Computed values

Calculations on Cd2TiO4 (C2/m, no. 12) with MACE-MPA-0+D3(BJ) (machine-learned potential) yield an isotropic shear modulus μ (Hill approximation) of 41.75 GPa, a polycrystalline Young's modulus (Hill) of 113.2 GPa, a VRH Poisson's ratio of 0.356, a longitudinal wave velocity of the polycrystalline aggregate of 5.324 km s⁻¹, a transverse wave speed cT in a polycrystalline solid of 2.519 km s⁻¹ and a θD from the mean sound velocity of 367.2 K. Calculations on BaIrAsO6 (P312) with SOGGA yield an E_form of -1.56 eV atom⁻¹.